An ordered monolayer of the amine C10H6F17N (R-NH2 → RNH2*, R = 1H,1H,2H,2H-perfluorodecyl) on uncoated GaN(10-10) substrate (grafting density 2.43 molecules/nm², 2 per simulation cell) was studied in rev-vdW-DF2 (remark: protons moved, so the layer isn't quite the equation's product), where its number of gauche defects in the tails equals 0 per cell, its mean number of surface anchoring bonds equals 1 per molecule and its bond length ⟨r(N_mol–Ga_surf)⟩ equals 1.88 Å.
A Zn atom (bonded to 4 O at 1.93 to 2.07 Å) in amorphous 3:1:1 indium-gallium-zinc oxide (non-defective cell, melt-quench realization 5) was studied in r²SCAN (remark: such values missed their lab check; a learned potential made the glass), where its ⁶⁷Zn quadrupole coupling constant (C_Q) equals -18.5 MHz and its ηQ equals 0.65.
An O atom (neighbours In at 2.13 Å (which has 6 O), In at 2.17 Å (5 O), In at 2.27 Å (6 O), In at 2.27 Å (6 O)) in non-crystalline In-Zn oxide of metal composition In:Zn = 1:2 (sample 3, generated by quenching, no defect introduced, smeared by 1 eV, energy axis anchored to the peak position measured for ZnO) was studied in r2SCAN with a full core hole (remark: such values missed their lab check; a learned potential made the glass), where its photon energy at which the O K-edge absorption cross section first reaches 0.25 Mb equals 531.38 eV, its center of gravity of the O K-edge absorption from 528 to 548 eV equals 538.25 eV, its 1st peak energy in O K-XANES (of 3 peaks) equals 533.1 eV, its O K-edge XAS peak position (peak 2 of 3) equals 538.4 eV and its O K-edge absorption peak energy (3rd of 3 peaks) equals 543.3 eV.
Within optB88-vdW//rev-vdW-DF2, the reaction SiH2I2* → SiHI2* + H* on Ni/Si-terminated NiSi(111) precovered with 5.2 I per nm² (1.16 nm² cell) (remark: the same calculation in rev-vdW-DF2 missed its lab check on clean surfaces' barriers; it may split as it lands; the layer rearranges into a higher form than its reference, and a lower one may exist) is found to have an ETS − EIS, with the adsorbed reactant as initial state of 0.89 eV.
Ir_Mg in cubic ordered Mg0.25Zn0.75Se (space group P-43m) (ordered alloy, chemical potentials referenced to the elemental phases) was studied in HSE06 (remark: a hybrid suits this metal reservoir poorly; not checked against measurements), where its ΔHf (EF = E_VBM + Eg/2) equals 4.28 eV, its lowest-formation-energy charge state at midgap equals 0.00 e, its charge-state +2 formation energy (EF at the VB maximum) equals 3.13 eV, its charge-state +1 formation energy (EF at the VB maximum) equals 3.42 eV, its charge-state 0 formation energy (EF at the VB maximum) equals 4.28 eV and its charge-state -1 formation energy (EF at the VB maximum) equals 6.61 eV.
Within ωB97X-D3(BJ), the transition state of the gas-phase ligand exchange Al(N(CH3)2)3 + Si2H6 → AlH(N(CH3)2)2 + CH3N(CH3)SiH2SiH3 (singlet path) is found to have an imaginary frequency magnitude of 97 cm⁻¹, a d(Al–Si) of the additional bond between the reactants of 2.72 Å, an Al-Si Mayer bond order (extra bond between the reactants) of 0.21 and an overall charge on the first reactant's atoms by Hirshfeld (stockholder) partitioning of 0.08 e.
An In atom (bonded to 5 O; 2.70 Å from the defect) at an O vacancy (charge +2; the missing O was bonded to 4 In; nearest metals In at 2.3 Å, In at 2.7 Å, In at 2.7 Å, In at 2.9 Å and In at 3.5 Å) in non-crystalline In-Zn oxide of metal composition In:Zn = 5:1 was studied in LAK on r2SCAN geometries (remark: such values missed their lab check, which had only other elements; a learned potential made the glass; includes a lasting rearrangement of the glass), where its C_Q(¹¹⁵In) equals 410 MHz.
the gas-phase insertion MoHCp(CO)3 + SiCl2 → Mo(SiHCl2)Cp(CO)3 was studied in ωB97M-V//ωB97X-D3(BJ) (remark: this method missed its lab check on activation energies), where its enthalpy of activation at 298 K (singlet pathway, from separated reactants) equals 46.5 kJ mol⁻¹.
Within RPBE ΔSCF on r2SCAN+rVV10 geometries, a surface Cu atom (bonded to H and 9 Cu; 0.1 Å above the adsorbate-free surface's top heavy atom; one of 3 alike) beside the adsorbed product of the step BH3 → BH2* + H* on bare Cu(111) (coverage 1.14 per nm²) (remark: its lab check passed, but had no case like this; the product may have lower forms) is found to have a Cu 2p3/2 binding energy (referenced to the Fermi level, calibrated to one measured line) of 932.70 eV and a copper 2p3/2 core-electron binding energy shift (ΔCEBE) from the same level in the substrate of -0.11 eV.
Within PBEsol, polar o-Hf0.5Zr0.5O2 co-doped on the cation sublattice with Y (12.5%) and W (6.25%) (zero external stress, single Hf13Zr13Y4W2O64 SQS cell, lowest-lying free (unconstrained) switching path found, 32-f.u. cell) (remark: not checked against measurements) is found to have a transition-state energy for polarization switching, relative to the initial polar state of 19.3 meV per formula unit.
Within rev-vdW-DF2, the band of the rock of CH3 bonded to Al (mixed with the antisymmetric Al-O stretch of O bonded to three Al; bend of OH bonded to two Al; the highest in wavenumber of 3 such; one mode per cell) at the reacting site after the step O-SiMe3* + Al2Me6 → O-Al2Me5* + SiMe4 (earlier: SiMe3(NMe2) binds at O-H and loses NMe2 as HNMe2) on hydroxyl-terminated α-Al2O3(0001) (15.3 μ-OH/nm²) (slab model with a cell area of 1.4 nm²) (remark: such values missed their lab check in r2SCAN+rVV10; the product may have lower forms) is found to have an ω_harm of 788 cm⁻¹.
The etch step *TiCl2 + HCl(g) → *TiCl2-Cl + H (on 1 O), where Cl is shared with Ti (HCl splitting its H-Cl bond) on chlorinated rutile TiO2(110), with 2.6 terminal Cl and 2.6 bridging Cl per nm² (at a site where one Ti atom starts bonded to O at 1.83, O at 1.84, O at 1.96, O at 2.01, Cl at 2.47, Cl at 2.50 Å, 1.15 nm² cell) was studied in ωB97M-V//r2SCAN+rVV10 (remark: not checked against measurements; a higher saddle may lie on the way; includes the strain of a crowded layer; other bonds change too; sensitive to the slab's thickness; the product isn't quite the equation's; the saddle covers only a later part of the step; the saddle covers only part of the step), where its barrier height for the reverse reaction equals 1.00 eV.